We ran LDA on TiO2 (rutile) ((110) film, +1% epitaxial strain, Imma phase) (remark: not checked against measurements) and found that its strain-induced energy change ΔE from the zero-stress state is 11.1 meV per formula unit and its ⟨σ∥⟩ (tension positive) is 5.2 GPa.